| formula | symmetry | functional | long-wavelength limit of the optical refractive index n$_∞$ | electronic part of the relative permittivity (ε$_{el}$) | refractive index at 589 nm | Δn(λ → ∞) | birefringence at a wavelength of 589 nm | photon energy at which the direct absorption coefficient reaches 1 μm⁻¹ [eV] |
|---|---|---|---|---|---|---|---|---|
| C$_{15}$H$_8$OCl$_4$ | P1 | r²SCAN+rVV10 shifted to the HSE06 gap | 1.94 | 3.78 | 2.08 | 0.584 | 0.810 | 3.09 |